Computed values

| Formula | Symmetry | Method | Remark | Magnetic moment per atom [μB per atom] | experiment |
|---|---|---|---|---|---|
| Y2Fe14B | P42/mnm, no. 136 | PBE+D3 | - | 1.7 | saturation moment per atom 1.8 μB |
| CrF3 | R-3c, no. 167 | MS2 | in its own antiferromagnetic order | 0.0 | - |